DFT results

When N substituting for O (NO) in Zn<sub>4</sub>B<sub>6</sub>O<sub>13</sub> (space group I-43m, cubic) (on the 2a site, fractional coordinates 0, 0, 0) is calculated with r2SCAN with HSE06 band edges (remark: further charges may be stable), the unpaired electron number in the q = 0 state is 1 and the unpaired electron number in the q = -1 state is 0.00.
We ran DFT-r2SCAN on the (31-1) surface plane of La<sub>2</sub>Si<sub>2</sub>O<sub>7</sub> (space group C2/m, monoclinic) (outermost layer Si, subsurface LaO, from the bulk band edges) and found that its IP is 5.96 eV.
We ran r2SCAN with HSE06 band edges on interstitial H in AlTaO4 (space group Pbcn) (remark: further charges may be stable) and found that its zero-phonon line for hole capture in charge state 0 is 4.46 eV, its relaxation energy for hole capture in charge state 0 is 0.89 eV, its average phonon energy ⟨ħω⟩ for hole trapping at a defect of charge 0 is 93 meV, its lower bound on the Huang–Rhys factor S for hole capture in charge state 0 is 9.6, its classical nonradiative hole-trapping barrier (defect charge 0 before capture) is 3.60 eV and its PL band maximum ħω_max for radiative capture of a VBM hole in charge state 0 is 3.57 eV.
When antisite Se on the Mo sublattice (SeMo) in ordered MoSe<sub>1.5</sub>S<sub>0.5</sub> (space group P3m1, trigonal) (1b site (1/3, 2/3, 0.49)) is calculated with r2SCAN+rVV10 with HSE06 band edges (remark: further charges may be stable), the (0/-) thermodynamic transition level above the valence band edge is 0.76 eV and the (0/-) thermodynamic transition level below the conduction band edge is 0.45 eV.
When the (111) surface of TmNiBi (space group F-43m) (ending in Bi over Ni) is calculated with DFT-r2SCAN, the vacuum work function is 4.79 eV.
When F substituting for O (FO) in monoclinic CaGa<sub>2</sub>O<sub>4</sub> (4e site (0.03, 0.53, 0.82)) is calculated with r2SCAN with HSE06 band edges, the (+/-) thermodynamic transition level above the valence band edge is 4.11 eV and the (+/-) thermodynamic transition level below the conduction band edge is 0.77 eV.
We ran r2SCAN+rVV10 on the (110) surface plane of ordered MgSe<sub>0.75</sub>S<sub>0.25</sub> (space group Pmn2<sub>1</sub>, orthorhombic) (outermost layer MgS, subsurface MgSe) and found that its half the trace of the surface stress tensor (tensile positive) is 0.0 N/m.
When a random mixed crystal of Fe<sub>0.25</sub>Zr<sub>0.75</sub>Pt<sub>3</sub> (space group Pm-3m, cubic) is calculated with DFT-r2SCAN, the average magnitude of the local Fe spin moment (atomic spheres) is 3.69 μ_B and the average magnitude of the local Pt spin moment (atomic spheres) is 0.06 μ_B.
When VNi<sub>3</sub>Al<sub>2</sub> (space group P4/mmm, tetragonal) is calculated with DFT-r2SCAN, the mean atomic volume is 11.9 Å³ per atom.
When the (110) surface plane of Li<sub>4</sub>TaO<sub>5</sub> (space group I4/m, tetragonal) (outermost layer Li, subsurface O) is calculated with DFT-r2SCAN, the vertical relaxation of surface lithium (negative towards the centre of the slab) is -0.04 Å.
We ran DFT-r2SCAN on the (110) surface plane of Pd<sub>4</sub>Sb (space group I4/m, tetragonal) (outermost layer a half-occupied layer of Sb, subsurface Pd) and found that its vacuum work function is 4.81 eV.
We ran r2SCAN with HSE06 band edges on Ga on Nb's site in Sr2GaNbO6 (space group I4/m) (remark: further charges may be stable) and found that its (-/2-) thermodynamic transition level above the valence band edge is 1.18 eV and its (-/2-) thermodynamic transition level below the conduction band edge is 3.78 eV.